First-principles data

monolayer WTeS stacked on monolayer MoTeS by r²SCAN+rVV10 → interlayer binding energy 17.8 meV Å⁻², interlayer separation 3.31 Å, potential step due to the interface dipole -0.0629 eV
In2NSc6 [Fm-3m], partner: Mg(0001) by r²SCAN+rVV10 → Wad on Mg(0001) (r²SCAN+rVV10) 1.90 J/m², wetting ratio Wad/2γ with Mg(0001) (r²SCAN+rVV10) 1.34, Mg(0001) interface energy σ_int from r2SCAN+rVV10 0.14 J/m²